We ran transition-state theory on optB88-vdW//r2SCAN+rVV10 on the reaction HfCp(NMe2)3 → Hf(C5H5)(NMe2)2* + NMe2* (HfCp(NMe2)3 = (cyclopentadienyl)tris(dimethylamido)hafnium) on Ru(0001), with a full layer of H in fcc hollows (1.01 nm² cell, gas at 10 Pa) (remark: r2SCAN+rVV10 missed its lab check on sticking probabilities; a lower, reacted state exists; an approximate top, which may be no true saddle; another reaction may be faster; crowded by its periodic images; with estimated vibrations) and found that its log10(k/s⁻¹) from the adsorbed state at 250 °C is -1.1. We ran rev-vdW-DF2//r2SCAN+rVV10 on the reaction [C4H9S]* + MoO2Cl2 → Cl* + [C4H9S]MoO2Cl* at a full inhibitor layer of butanethiol (bound by BuSH + OH* → C4H9S* + H2O; 3.8 per nm²), less one molecule per cell, on hydroxyl-covered (-111) face of monoclinic-phase HfO2 with 2.3 singly coordinated and 2.3 bridging OH species per nm² (lateral cell area: 1.31 nm²) (remark: not checked against measurements; in the adsorbed product the ligand only bridges to the surface) and found that its final-state energy with products adsorbed, relative to reactants at infinite separation is -1.55 eV. When the reaction Ru(tmm)(CO)3 → Ru(tmm)(CO)2* + CO* (Ru(tmm)(CO)3 = tricarbonyl(trimethylenemethane)ruthenium) at a full inhibitor layer of aniline (bound by aniline → C6H6N* + ½ H2; 3.7 per nm²), less one molecule per cell, on clean Cu(110) surface (lateral cell area: 1.08 nm²) is calculated with r2SCAN+rVV10 (remark: not checked against measurements; the inhibitors move aside, over an unknown barrier; the top may be a constrained point on the way into the layer), the saddle-point energy relative to the isolated reactants is -0.07 eV, the E_a from the adsorbed state is 0.73 eV and the ΔE_TS, inhibited minus uninhibited surface, each at its best site is 1.98 eV. When the reaction C3H4F3S* → C3H4F3* + S* at a full inhibitor layer of CF3C2H4SH (bound by CF3C2H4SH → C3H4SF3* + ½ H2; 6.1 per nm²) on bare W(110) (1.48 nm² cell) is calculated with r2SCAN+rVV10 (remark: this method missed its lab check on layers' densities and losses; the products may lie far above their lowest places), the reaction energy to the adsorbed products is -0.46 eV.